Calculated properties

Calculations on the Cu-Al compound Cu<sub>2</sub>Al (space group Cmcm) with isotropic Eliashberg theory in r2SCAN yield an isotropic Migdal–Eliashberg critical temperature of 0.0 K.
Calculations on TmZr2Sn (space group Cmcm) with isotropic Eliashberg theory in PBEsol yield an isotropic Migdal–Eliashberg critical temperature of 0.0 K.
Calculations on the Li-Au compound Li<sub>3</sub>Au<sub>13</sub> (space group Im-3m) with isotropic Eliashberg theory in r2SCAN yield an isotropic Migdal–Eliashberg critical temperature of 0.0 K.
With isotropic Eliashberg theory in r2SCAN, we obtain for Y<sub>4</sub>ZnS<sub>2</sub> (yttrium zinc sulfide) (space group Cmcm) an isotropic Migdal–Eliashberg critical temperature of 1.3 K.
With isotropic Eliashberg theory in PBEsol, we obtain for rock-salt PaAs an isotropic Migdal–Eliashberg critical temperature of 0.0 K.
With isotropic Eliashberg theory in PBEsol, we obtain for Ag<sub>3</sub>SiS<sub>4</sub> (space group I-42m) an isotropic Migdal–Eliashberg critical temperature of 3.5 K.
With isotropic Eliashberg theory in r2SCAN, we obtain for the Sr-Pr-Ir compound SrPrIr<sub>4</sub> (space group F-43m) an isotropic Migdal–Eliashberg critical temperature of 14.8 K.
Calculations on PdGe<sub>2</sub> (palladium germanide) (space group Pnnm) with isotropic Eliashberg theory in PBEsol yield an isotropic Migdal–Eliashberg critical temperature of 0.5 K.
With isotropic Eliashberg theory in PBEsol, we obtain for TiNb<sub>3</sub>C<sub>4</sub> (titanium niobium carbide) (space group Cmmm) an isotropic Migdal–Eliashberg critical temperature of 7.1 K.
With isotropic Eliashberg theory in r2SCAN, we obtain for Y3As2Te (space group C2/m) an isotropic Migdal–Eliashberg critical temperature of 0.0 K.
Calculations on the Y-Ni-Ga compound Y<sub>2</sub>Ni<sub>2</sub>Ga (space group Immm) with isotropic Eliashberg theory in r2SCAN yield an isotropic Migdal–Eliashberg critical temperature of 0.2 K.
Calculations on Ti<sub>6</sub>Ge<sub>5</sub> (titanium germanide) (space group Ibam) with isotropic Eliashberg theory in r2SCAN yield an isotropic Migdal–Eliashberg critical temperature of 7.6 K.
With isotropic Eliashberg theory in r2SCAN, we obtain for Y<sub>2</sub>ZrN<sub>3</sub> (yttrium zirconium nitride) (space group P-3m1) an isotropic Migdal–Eliashberg critical temperature of 0.9 K.
Calculations on HfZrN<sub>2</sub> (hafnium zirconium nitride) (space group R-3m) with isotropic Eliashberg theory in PBEsol yield an isotropic Migdal–Eliashberg critical temperature of 7.0 K.
With isotropic Eliashberg theory in r2SCAN, we obtain for Ho<sub>2</sub>NiSi (holmium nickel silicide) (space group P2<sub>1</sub>/m) an isotropic Migdal–Eliashberg critical temperature of 0.0 K.
Calculations on YB<sub>12</sub> (yttrium boride) (space group Fm-3m) with isotropic Eliashberg theory in r2SCAN yield an isotropic Migdal–Eliashberg critical temperature of 0.0 K. Experiment gives YB12 (Fm-3m) a superconducting temperature of 4.7 K.